- Cd5SSe4 (Imm2): Stillinger-Weber (force field) lowest optical phonon frequency at Γ (imaginary shown as negative) 63.74 cm-1
- GaPRu2 (P21, no. 4): DFT-PBE lowest optical phonon frequency at Γ (imaginary shown as negative) 128.2 cm-1
- AsCd2Cl (P3m1, no. 156): PET-MAD-S 1.6 (machine-learned potential) lowest optical phonon frequency at Γ (imaginary shown as negative) 34.50 cm-1
- Hg2S4SeZn3 (Imm2, no. 44): DFT (LDA) lowest optical phonon frequency at Γ (imaginary shown as negative) 25.37 cm-1
- Li3PSe4 (I-42m, no. 121): DFT-PBE lowest optical phonon frequency at Γ (imaginary shown as negative) 50.86 cm-1
- AsBr2KSn2 (P-6m2, no. 187): DFT-PBEsol lowest optical phonon frequency at Γ (imaginary shown as negative) 48.40 cm-1
- Fe2PdPt (Pmmm, no. 47): SevenNet-l3i5 (machine-learned potential) lowest optical phonon frequency at Γ (imaginary shown as negative) 46.79 cm-1
- Pb5S4Se (R-3m, no. 166): MACE-MPA-0 (machine-learned potential) lowest optical phonon frequency at Γ (imaginary shown as negative) 17.90 cm-1
- HfZrCu (I4mm): DFT-PBEsol lowest optical phonon frequency at Γ (imaginary shown as negative) 134.0 cm-1
- VNbSe4 (Cmmm): MACE-MPA-0 (machine-learned potential) lowest optical phonon frequency at Γ (imaginary shown as negative) 22.24 cm-1
- AlInPSb (P3m1, no. 156): PET-OMAD-S (machine-learned potential) lowest optical phonon frequency at Γ (imaginary shown as negative) 42.60 cm-1
- Al2BeNi3 (Cmmm, no. 65): MACE-MPA-0 (machine-learned potential) lowest optical phonon frequency at Γ (imaginary shown as negative) 120.2 cm-1
- Bi2Sb4Se2Te7 (Cm, no. 8): SevenNet-0+D3(BJ) (machine-learned potential) lowest optical phonon frequency at Γ (imaginary shown as negative) 29.10 cm-1
- InN6Sc5 (Cmmm, no. 65): DFT-PBE lowest optical phonon frequency at Γ (imaginary shown as negative) 145.3 cm-1
- CdNiSn2 (P-3m1, no. 164): DFT-PBEsol lowest optical phonon frequency at Γ (imaginary shown as negative) 91.80 cm-1
- Al5Cu4Fe (C2/m, no. 12): PET-OMat-S (machine-learned potential) lowest optical phonon frequency at Γ (imaginary shown as negative) 90.62 cm-1
- Cd4S3Se2Zn (Imm2, no. 44): DFT (LDA) lowest optical phonon frequency at Γ (imaginary shown as negative) 35.76 cm-1
- N2NbTi (P-6m2, no. 187): SevenNet-0 (machine-learned potential) lowest optical phonon frequency at Γ (imaginary shown as negative) 164.9 cm-1
- AlCaInO4 (R3m, no. 160): DFT-PBEsol lowest optical phonon frequency at Γ (imaginary shown as negative) 86.73 cm-1
- CoNi2Si2Ti (Pmc21, no. 26): DFT (LDA) lowest optical phonon frequency at Γ (imaginary shown as negative) 106.0 cm-1
- SrGaAl2As (P3m1): SevenNet-l3i5 (machine-learned potential) lowest optical phonon frequency at Γ (imaginary shown as negative) 68.12 cm-1
- Nb2O8VW (Cmm2, no. 35): SevenNet-l3i5 (machine-learned potential) (remark: not the ground state; doubtful: it relaxed to a cell whose proportions differ from the given one's by over 8%) lowest optical phonon frequency at Γ (imaginary shown as negative) 69.63 cm-1
- Ta2Nb3CN4 (I4/mmm): DFT-PBEsol lowest optical phonon frequency at Γ (imaginary shown as negative) 62.56 cm-1
- BiSb3Se3Te3 (Cm): MACE-MPA-0+D3(BJ) (machine-learned potential) lowest optical phonon frequency at Γ (imaginary shown as negative) 40.05 cm-1
- GaVC2 (P63mc): DFT-PBEsol lowest optical phonon frequency at Γ (imaginary shown as negative) 78.10 cm-1
- IrNi2Cu (Pmmm): MACE-MPA-0 (machine-learned potential) lowest optical phonon frequency at Γ (imaginary shown as negative) 109.2 cm-1
- Fe2CoNi (Pmmm): EAM (force field) lowest optical phonon frequency at Γ (imaginary shown as negative) 84.21 cm-1
- BiI6Sb (P312, no. 149): DFT (LDA) lowest optical phonon frequency at Γ (imaginary shown as negative) 32.62 cm-1
- AgBiPCl (R3m): PBEsol+D3 lowest optical phonon frequency at Γ (imaginary shown as negative) 70.06 cm-1
- AgCl4In (C2/m, no. 12): PET-OMat-S+D3(BJ) (machine-learned potential) lowest optical phonon frequency at Γ (imaginary shown as negative) 31.50 cm-1
- IPZr (P3m1, no. 156): DFT (LDA) lowest optical phonon frequency at Γ (imaginary shown as negative) 98.87 cm-1
- O4SiTi (Cmmm, no. 65): rigid-ion Morse (force field) lowest optical phonon frequency at Γ (imaginary shown as negative) 40.21 cm-1